First-principles data

LC-ωPBE-D3(BJ)/SMD//B3LYP-D4 run on Si-O bond breaking by H3PO4(aq) in a cluster model of HSQ (SiH2(OH)-OSiH3), with 3 extra explicit water molecules and 1 M etchant, via an associative route (remark: this method missed its lab check) finished: Gibbs energy barrier at 25 °C (largest rise from the reactants or any minimum reached first) = 66.2 kJ/mol, log10 of the Eyring rate per bond in s⁻¹ (25 °C, 1 mol/L of etchant) = 1.2
CCSD(T)//ωB97X-D3(BJ) run on EI fragmentation Mg(CF3)Cl + e⁻ → [CF3]⁺ + MgCl + 2e⁻ (gas phase) (remark: not checked against measurements) finished: thermochemical threshold energy at 0 K = 11.87 eV
r2SCAN+rVV10 run on a free-standing (010) film of 5 cation layers cut from polar orthorhombic (Pca21) Hf0.5Zr0.5O2, polar axis c, Hf and Zr in alternate planes, bare (remark: not checked against measurements) finished: effective coordination number in cation layer 1 (counted from the face with the higher vacuum level) = 4.7, effective coordination number in cation layer 2 (counted from the face with the higher vacuum level) = 6.9, effective coordination number in cation layer 3 (counted from the face with the higher vacuum level) = 6.9, effective coordination number in cation layer 4 (counted from the face with the higher vacuum level) = 6.8, effective coordination number in cation layer 5 (counted from the face with the higher vacuum level) = 5.4
r2SCAN meta-GGA run on fcc Cu Σ19(331)[1-10] STGB containing a solute Cl atom, substitutional at the most open Cu site, one solute per 1.11 nm² (remark: this method missed its lab check) finished: segregation energy from a substitutional site in bulk Cu (negative if bound) = -0.86 eV
B2GP-PLYP-D3(BJ)//ωB97X-D3(BJ) run on the gas-phase dissociative electron attachment e⁻ + MoCl2(NH2) → MoCl2 + NH2⁻ (remark: not checked against measurements) finished: thermochemical threshold energy at 0 K = 3.06 eV
r2SCAN meta-GGA run on tin substituting for aluminum at the Σ5 (310)[001] symmetric tilt grain boundary in θ-CuAl2, substituted for the most compressed Al atom, one solute atom per 0.91 nm² of grain boundary (remark: not checked against measurements) finished: segregation energy from a substitutional site in bulk CuAl2 (negative if bound) = 0.64 eV
r2SCAN+rVV10 run on Ir(111) slab with a p(2×2) array of O adatoms in threefold fcc positions (¼ monolayer), F atom (bonded to Ir of the surface; one of 3 alike) of reacted ClF3 (split into Cl (on Ir) and 3 × F (on Ir)), at a coverage of 0.98/nm² (remark: other products may be lower) finished: bond length F-Ir (to the surface) = 1.94 Å, height above the adsorbate-free surface's top heavy atom = 0.7 Å
r2SCAN meta-GGA run on InGaZnO4 in a low-density amorphous state at 5.24 g/cm³, Ga atom (bonded to 5 O; 3.66 Å from the defect) at an O vacancy holding one H (charge +1; as H on metal; the missing O was bonded to 1 Ga and 2 Zn; nearest metals Ga at 1.6 Å, Zn at 2.0 Å, Zn at 2.1 Å, Zn at 3.4 Å and Ga at 3.6 Å) (remark: not checked against measurements; a learned potential made the glass; without the cell's charged background, about 0.2 eV higher per unit of positive charge; with the core hole its sign may differ) finished: initial-state Ga 1s binding-energy shift (relative to its element's mean in the defect-free film) = 0.10 eV, initial-state Ga 1s binding-energy shift (relative to the same atom without the defect) = 0.12 eV
LDA on r2SCAN+rVV10 geometries run on a shorted capacitor of polar (Pca21) Hf0.5Zr0.5O2 (111) between Mo-ended MoN(0001) electrodes, 6 cation planes thick, ordered alloy, NiAs-type MoN strained to fit the film, abrupt single-domain model, polarization counted from cubic fluorite (remark: the same calculation in r2SCAN+rVV10 missed its lab check; the electrode is strained by up to 5.4%; includes any change in the interface's bonding) finished: change in the electron barrier on polarization switching (pointing away from the electrode minus toward it) = 0.24 eV
HSE06 hybrid DFT run on 4H-SiC in P63mc, interstitial C next to interstitial N, 4H polytype, charge 0, spin 1/2, about C1 symmetry, nucleus: C with 4 Si at 1.82 to 1.91 Å, 2.83 Å from the atom with the most spin (remark: this charge is never the stable one) finished: principal ¹³C hyperfine value (smallest in size) = 29.4 MHz, principal ¹³C hyperfine value (middle in size) = 29.9 MHz, principal ¹³C hyperfine value (largest in size) = 40.6 MHz, core-polarization part of the isotropic ¹³C hyperfine coupling = -3.15 MHz
PBEsol on rescaled r2SCAN geometries run on tetragonal niobium trialuminide (NbAl3) in I4/mmm, interstitial F atom (F_i), ground-state configuration, F adjacent to 2 Al and 1 Nb, F2 gas as the F reservoir (remark: not checked against measurements) finished: solution energy (without zero-point energy) = -0.54 eV, solution energy (with zero-point energy from r2SCAN) = -0.50 eV
B2GP-PLYP-D3(BJ)//ωB97X-D3(BJ) run on gas-phase dissociative electron attachment e⁻ + CdMe → Cd + CH3⁻ (remark: not checked against measurements) finished: thermochemical threshold energy at 0 K = 0.40 eV
r2SCAN meta-GGA run on cubic rocksalt (B1) GaN with 50% scandium substitution on the cation sublattice, zero pressure, one Ga24Sc24N48 SQS (remark: the same calculation in r2SCAN+rVV10 missed its lab check) finished: energy relative to the wurtzite phase = 198.2 meV per formula unit
harmonic transition-state theory on r2SCAN+rVV10//rev-vdW-DF2 run on HCO(ads) → CH(ads) + O(ads) on Rh(111) at a C precoverage of 4.0 nm⁻², simulation cell of 1.01 nm² in the surface plane (remark: the same calculation in rev-vdW-DF2 missed its lab check on clean surfaces' barriers; the layer rearranges into a higher form than its reference, and a lower one may exist; the slab's lower magnetic state isn't used) finished: log10 of the forward rate constant in s⁻¹ (200 °C) = -3.9, log10 of the forward rate constant in s⁻¹ (300 °C) = -1.0, log10 of the forward rate constant in s⁻¹ (400 °C) = 1.1, log10 of the backward rate constant in s⁻¹ (300 °C, per site at unit coverages) = -1.5
r2SCAN-D4/SMD//B3LYP-D4 with 12 explicit outer waters run on reaction [Ta(HPO4)(OH)3(H2O)2](aq) ⇌ [Ta(HPO4)(OH)4(H2O)]⁻(aq) + H⁺(aq), ligand, in any protonation state: phosphate (remark: the same calculation in ωB97M-V/SMD missed its lab check; the method's mean absolute error on like measurements is 2.6 log units) finished: pKa at 25 °C = 6.4
RPBE + dilute-defect thermodynamics run on IrSi in Pnma, 0.2 at.% excess Ir (remark: the same calculation in r2SCAN missed its lab check on diffusion in compounds; the perfect crystal would probably distort at 0 K; the crystal distorts easily, so it may depend on the cell; may not be converged with the cell's size) finished: effective activation energy at 300 °C of diffusion by the Si vacancy, formation plus migration (along b) = 1.95 eV, effective activation energy at 300 °C of diffusion by the Ir antisite-vacancy pair, formation plus migration (along b) = 1.07 eV, effective activation energy at 300 °C of diffusion by the Ir interstitial, formation plus migration (along b) = 2.62 eV, effective activation energy at 300 °C of diffusion by the Si interstitial, formation plus migration (along b) = 4.28 eV
r2SCAN ΔSCF on r2SCAN+rVV10 geometries run on amorphous Si3N4 bearing 4.3 NH2 groups and 4.3 NH groups per square nanometer, Cl atom (bonded to 3 F, and to N of the surface) of intact adsorbed ClF3, at a coverage of 0.86/nm² (remark: not checked against measurements; one small patch, and a learned potential made the glass; the surface is metastable, as it has a lower form; at best metastable, as a reacted form is lower) finished: initial-state part of the Cl 2p3/2 shift (relative to Cl bonded to 3 F in gaseous ClF3) = -2.70 eV
HSE06 hybrid DFT run on monoclinic ordered In0.125Al0.875N in Cm, interstitial Cr atom (Cr_i), atomically ordered alloy (remark: a lower state may be missing; this method missed its lab check on levels) finished: emission width at 300 K (electron capture at charge +3) = 0.68 eV
r2SCAN+rVV10 run on hydroxylated rutile SnO2(110), with 4.7 terminal OH and 4.7 bridging OH per nm², Si atom (in C3H9Si; bonded to 3 C, and to O of the surface) of the adsorbed product of the step O-H* + SiMe3(NMe2) → O-SiMe3* + HNMe2, coverage 0.78 per nm² (remark: the product may have lower forms) finished: shortest bond length Si-C = 1.86 Å, longest bond length Si-C = 1.88 Å, bond length Si-O (to the surface) = 1.66 Å, height above the adsorbate-free surface's top heavy atom = 1.6 Å
ωB97X-D3(BJ) run on gaseous TiMeCl⁻, doublet, anion of: chloro(methyl)titanium (remark: a ground state's spin is unsure) finished: Hirshfeld charge on the Ti atom = -0.18 e, Hirshfeld charge on the methyl ligand = -0.41 e, Hirshfeld charge on the Cl atom = -0.41 e, Hirshfeld spin population on the Ti atom = 1.02, Hirshfeld spin population on the methyl ligand = -0.02, Hirshfeld spin population on the Cl atom = 0.00
r2SCAN ΔSCF on HSE06 geometries run on Si(001) with an overlayer of SiO2 (model 4), Si atom (bonded to 4 O at 1.53 to 1.69 Å; 1.5 Å from the defect's centre; 8.0 Å into the amorphous SiO2 from the interface) at an O dangling bond (backed by one Si) (charge -1; 7.5 Å into the amorphous SiO2 from the interface) in a stack (remark: atoms' shifts narrowly missed their lab check; one small model of the interface; the frozen core made Si's shifts 12% too large in test molecules) finished: core-level Si 2p binding-energy shift (relative to the same atom without the defect) = -2.82 eV
HSE06 on r2SCAN geometries run on a-Ga-Zn-O (cation ratio Ga:Zn = 5:1), O atom (neighbours Ga at 1.89 Å (which has 3 O), Ga at 1.96 Å (4 O), Ga at 2.06 Å (4 O), Zn at 2.19 Å (5 O); 5.29 Å from the defect) at an O vacancy holding one H (charge 0; as H on metal; the missing O was bonded to 2 Ga and 2 Zn; nearest metals Zn at 1.8 Å, Ga at 1.9 Å, Zn at 2.2 Å, Ga at 2.3 Å and Ga at 3.2 Å) (remark: not checked against measurements; a learned potential made the glass; this form is never the stable one in HSE06) finished: isotropic ¹⁷O hyperfine coupling = -50.2 MHz, principal ¹⁷O hyperfine value (smallest in size) = -36.8 MHz, principal ¹⁷O hyperfine value (middle in size) = -37.2 MHz, principal ¹⁷O hyperfine value (largest in size) = -76.7 MHz
transition-state theory on rev-vdW-DF2//r2SCAN+rVV10 (no better than guessing on published processes) run on bare W(110) versus hydroxylated monoclinic ZrO2(-111), with 4.5 bridging OH per nm², initial uptake of tetrakis(dimethylamido)hafnium after the inhibitor butanal (100 Pa; a layer with a one-molecule gap in each cell wherever it stays), precursor at 10 Pa (remark: this method missed its lab check on sticking probabilities; first steps on ideal surfaces, not a film's selectivity; this approach missed its lab check on selectivity; uptake on W(110) may be too high; uptake on ZrO2 is rough) finished: log10 of the uptake rate on W(110) over that on ZrO2 (150 °C) = -7.2, log10 of the uptake rate on W(110) over that on ZrO2 (250 °C) = -7.9, log10 of the uptake rate on W(110) over that on ZrO2 (350 °C) = -8.3
r2SCAN+rVV10 with HSE06 band edges run on 2H-tungsten disulphide in P6_3/mmc, Ge-on-S substitution (Ge_S) (remark: may be too deep; only probably shallow) finished: transition level above valence band (0/-1) = 0.04 eV, transition level below conduction band (0/-1) = 1.54 eV